SiTe (silicon monotelluride) in No. 36 (300 K) was studied in r²SCAN+rVV10, where its median group velocity of heat-carrying phonons along the direction of lowest thermal conductivity equals 1.2 km s⁻¹ and its median relaxation time of heat-carrying phonons along the lowest-κ direction equals 47 ps.
Li2W2O7 (lithium ditungstate) in No. 2 (600 K) was studied in DFT-r2SCAN, where its frequency at 50% cumulative lattice thermal conductivity equals 41 cm^-1 and its frequency at 90% cumulative lattice thermal conductivity equals 168 cm^-1.
Y4C7 in P21/c was studied in DFT-r2SCAN, where its rms displacement of Y along the a axis at 298 K equals 0.071 angstrom, its rms displacement of Y along the b axis at 298 K equals 0.071 angstrom, its r.m.s. amplitude of thermal vibration of Y along the c-axis at T = 298 K equals 0.071 angstrom, its rms displacement of C along the a axis at 298 K equals 0.082 angstrom, its rms displacement of C along the b axis at 298 K equals 0.071 angstrom and its r.m.s. amplitude of thermal vibration of C along the c-axis at T = 298 K equals 0.083 angstrom.
NiCoF4 in No. 65 (300 K) was studied in r²SCAN+U, where its lattice thermal conductivity equals 13 W/(m K), its lattice thermal conductivity κ_pure of isotopically pure material equals 13 W/(m K), its lattice thermal conductivity at a crystallite size of 100 nm equals 9.6 W/(m K), its lattice thermal diffusivity α_L equals 4.2 mm²/s, its C_V per unit volume equals 3.07 MJ/(m³ K) and its anharmonic linewidth/frequency (heat-capacity-weighted, %) equals 1.8.
Rb2AgPS4 in No. 2 was studied in r²SCAN+rVV10, where its rms displacement of Rb along the a axis at 298 K equals 0.167 angstrom, its rms displacement of Rb along the b axis at 298 K equals 0.161 angstrom, its r.m.s. amplitude of thermal vibration of Rb along the c-axis at T = 298 K equals 0.182 angstrom, its rms displacement of Ag along the a axis at 298 K equals 0.177 angstrom, its rms displacement of Ag along the b axis at 298 K equals 0.205 angstrom and its r.m.s. amplitude of thermal vibration of Ag along the c-axis at T = 298 K equals 0.152 angstrom.
Ta4AlC3 in No. 194 was studied in DFT-r2SCAN, where its ħω_ph at 50% of cumulative ρ(77 K) equals 16 meV.
HfZr2Ni4Sb4 in No. 121 (600 K) was studied in DFT-r2SCAN, where its lattice thermal conductivity (κ_l) along [100] equals 3.8 W/(m K), its κ_lat (b axis) equals 3.8 W/(m K) and its lattice part of the thermal conductivity along c equals 4.0 W/(m K).
AgAuTeS3 in P21/m (at 300 K) was studied in DFT-r2SCAN, where its lattice thermal conductivity (κ_l) along [100] equals 1.2 W/(m K), its κ_lat (b axis) equals 2.4 W/(m K) and its lattice part of the thermal conductivity along c equals 2.4 W/(m K).
Electrons in Cs2HfF6 in P-3m1 was studied in r²SCAN+SOC, where its thermoelectric power at 600 K and a carrier density of 1e+18 cm⁻³ equals -668 μV K⁻¹, its thermoelectric power at 600 K and a carrier density of 1e+19 cm⁻³ equals -470 μV K⁻¹, its thermoelectric power at 600 K and a carrier density of 1e+20 cm⁻³ equals -282 μV K⁻¹ and its thermoelectric power at 600 K and a carrier density of 1e+21 cm⁻³ equals -136 μV K⁻¹.
Within r²SCAN+rVV10, SmSI in No. 166 (300 K) is found to have a lattice thermal conductivity of 2.2 W/(m K), a lattice thermal conductivity κ_pure of isotopically pure material of 2.2 W/(m K), a lattice thermal conductivity at a crystallite size of 100 nm of 1.6 W/(m K), a lattice thermal diffusivity α_L of 1.8 mm²/s, a C_V per unit volume of 1.20 MJ/(m³ K) and an anharmonic linewidth/frequency (heat-capacity-weighted, %) of 1.8.
Cs3(HSeO4)(SeO4) in No. 11 was studied in DFT-r2SCAN, where its 1D u_rms(Cs) at 298 K equals 0.156 angstrom, its 1D u_rms(H) at 298 K equals 0.194 angstrom, its 1D u_rms(Se) at 298 K equals 0.129 angstrom and its 1D u_rms(O) at 298 K equals 0.170 angstrom.
Within r²SCAN+SOC, positive charge carriers (holes) in ordered W0.5Mo0.5Se2 in No. 164 (remark: The undoped crystal's own electrons and holes change the coefficient by 10 μV/K or more up to 10¹⁸ per cm³ at 900 K, and the second set's often at heavier doping and lower temperature too. Those values hang on the gap, and on giving electrons and holes the same relaxation time. r2SCAN usually makes a gap too narrow. HSE06 gives these bands a gap of 1.31 eV) is found to have a thermoelectric power at 600 K and a carrier density of 1e+18 cm⁻³ of 596 μV K⁻¹, a thermoelectric power at 600 K and a carrier density of 1e+19 cm⁻³ of 399 μV K⁻¹, a thermoelectric power at 600 K and a carrier density of 1e+20 cm⁻³ of 210 μV K⁻¹ and a thermoelectric power at 600 K and a carrier density of 1e+21 cm⁻³ of 68 μV K⁻¹.
Ag2SiSe3 in No. 36 was studied in HSE06+SOC, where its conductivity-to-relaxation-time ratio (undoped, a direction, 900 K) equals 0.00049 ×10¹⁸ per Ω m s, its intrinsic b-axis conductivity per unit relaxation time (σ_b/τ) at T = 900 K equals 0.00042 ×10¹⁸ per Ω m s and its undoped conductivity σ along lattice vector c divided by scattering time τ at 900 K equals 0.00070 ×10¹⁸ per Ω m s.
Within DFT-r2SCAN, Al2BiAs in I-42d (remark: signs depend on the cell's orientation) is found to have a SHG coefficient d14 of -60.3 pm/V.
Within r²SCAN+U, Sr4CrMoO8 in No. 12 is found to have a net spin moment of 0.00 Bohr magnetons per atom.
Within DFT-r2SCAN, NaAlSi2O6 jadeite is found to have an average self-force constant of Na of 70 N/m, an average self-force constant of Al of 293 N/m, an average self-force constant of Si of 760 N/m and an average self-force constant of O of 356 N/m.
Within r²SCAN and r²SCAN+rVV10, Al2GeTe4 in I-4 is found to have a low-frequency dielectric constant of 12.7.
Within HSE06+SOC, Ag2BeSiTe4 in No. 82 is found to have a S_undoped(900 K) with DOS scattering of 101 μV K⁻¹.
Si2BP in No. 122 was studied in DFT-r2SCAN, where its highest phonon frequency ω_max equals 795 cm^-1, its frequency of the uppermost LO branch as q → 0 equals 795 cm^-1, its average phonon frequency equals 429 cm^-1, its first-moment Debye temperature equals 823 K, its largest phonon DOS gap equals 148 cm^-1 and its vibrational zero-point energy equals 79.8 meV/atom.
Within DFT-r2SCAN, Y2ZnS4 in No. 227 (remark: without LO-TO splitting) is found to have a highest phonon wavenumber at q = 0 (without LO–TO splitting) of 341 cm^-1.
Ag2HgSiSe4 in I-42m was studied in r²SCAN+SOC (remark: The undoped crystal's own electrons and holes change the coefficient by 10 μV/K or more up to 10¹⁹ per cm³ at 600 K and up to 10²⁰ at 900 K, and the second set's often at heavier doping and lower temperature too. Those values, of which some even have their sign reversed, hang on the gap, and on giving electrons and holes the same relaxation time. r2SCAN usually makes a gap too narrow. HSE06 gives these bands a gap of 0.94 eV), where its conductivity-to-relaxation-time ratio (undoped, a direction, 300 K) equals 0.0038 ×10¹⁸ per Ω m s, its conductivity-to-relaxation-time ratio (undoped, a direction, 600 K) equals 0.25 ×10¹⁸ per Ω m s, its conductivity-to-relaxation-time ratio (undoped, a direction, 900 K) equals 1.2 ×10¹⁸ per Ω m s, its undoped conductivity σ along lattice vector c divided by scattering time τ at 300 K equals 0.0022 ×10¹⁸ per Ω m s, its undoped conductivity σ along lattice vector c divided by scattering time τ at 600 K equals 0.15 ×10¹⁸ per Ω m s and its undoped conductivity σ along lattice vector c divided by scattering time τ at 900 K equals 0.70 ×10¹⁸ per Ω m s.
SmBS3 in No. 33 was studied in DFT-r2SCAN (remark: without LO-TO splitting), where its highest phonon wavenumber at q = 0 (without LO–TO splitting) equals 880 cm^-1.
6H-CdI2 in P3m1 was studied in r²SCAN and r²SCAN+rVV10, where its low-frequency dielectric constant equals 9.7. In the lab, CdI2 (phase not stated) shows a static permittivity of 12.9 (in the basal plane, infrared reflectivity).
Positive charge carriers (holes) in MgIn2O4 (magnesium indium oxide) in No. 74 was studied in r²SCAN+SOC, where its thermoelectric power at 300 K and a carrier density of 1e+18 cm⁻³ equals 732 μV K⁻¹, its thermoelectric power at 300 K and a carrier density of 1e+19 cm⁻³ equals 535 μV K⁻¹, its thermoelectric power at 300 K and a carrier density of 1e+20 cm⁻³ equals 348 μV K⁻¹ and its thermoelectric power at 300 K and a carrier density of 1e+21 cm⁻³ equals 200 μV K⁻¹.